Calculated properties

Within rev-vdW-DF2, the band of the antisymmetric N-C stretch of CH3 bonded to N (mixed with the rock of CH3 bonded to N; the lower in wavenumber of 2 such; one mode per cell) at the reacting site after the step O-SiMe3* + ZrCp(NMe2)3 → O-Zr(C5H5)(NMe2)2* + SiMe3(NMe2) (earlier: SiMe3(NMe2) binds at O-H and loses NMe2 as HNMe2) on α-cristobalite SiO2(101) with 4.9 single silanols per nm² (1.6 nm² cell) (remark: the product may have lower forms) is found to have an average bond length for the stretching mode of 1.466 angstrom. The band of the symmetric Ru-F stretch of F bonded to three Ru (one mode per cell) at the reacting site after the step WF6 → WF5* + F* on pristine Ru(0001) (cell area 1.0 nm²) was studied in PBEsol (remark: the product may have lower forms), where its average bond length for the stretching mode equals 2.233 angstrom. The band of the antisymmetric N-H stretch of hydrogen-bonded NH2 bonded to Si (6 modes per cell) at the reacting site before the step N-H* + HfCl4 → N-HfCl3* + HCl on (10-10) face of beta-Si3N4 carrying 4.5 NH2 sites and 4.5 NH sites per nm² (cell area 1.3 nm²) was studied in r²SCAN+rVV10, where its average bond length for the stretching mode equals 1.015 angstrom and its interatomic force constant along the bond axis, from the Cartesian Hessian equals 40.3 eV/Å². Within r²SCAN+rVV10, the band of the symmetric C-H stretch of CH3 bonded to C (3 modes per cell) at the reacting site after the step N-H* + Hf(NEtMe)4 → N-Hf(NEtMe)3* + HNEtMe on Si(100)-(2×1) with coadsorbed NH2 and H (one pair per dimer, all NH2 along one edge of the dimer row) (cell area 1.2 nm²) (remark: the product may have lower forms) is found to have an average bond length for the stretching mode of 1.094 angstrom and an interatomic force constant along the bond axis, from the Cartesian Hessian of 29.5 eV/Å².